Calculated properties

TaFeCo4 in P3m1 was studied in r²SCAN, where its density equals 10.66 g/cm³, its energy above competing phases equals 100 meV/atom, its cohesive energy equals 5.30 eV/atom and its states at Fermi level equals 0.50 per eV per atom.
Experimentally, BeCr2O4 (Pnma) has a density of 4420 kg/m³. BeCr2O4 in Fd-3m was studied in r2SCAN+U, where its density equals 4.74 g/cm³ and its energy above competing phases equals 64 meV/atom.
Within r²SCAN, Bi4 Cu1 Ge1 Ir7 Se8 Te3 in R3, #146 is found to have a density of 11.03 g/cm³, an energy above competing phases of 37 meV/atom and a cohesive energy of 4.23 eV/atom.
Within GGA-PBEsol, C1 Si1 Ta3 V2 in Fd-3m, #227 is found to have a density of 11.82 g/cm³, an energy above competing phases of 65 meV/atom and a states at Fermi level of 0.58 per eV per atom.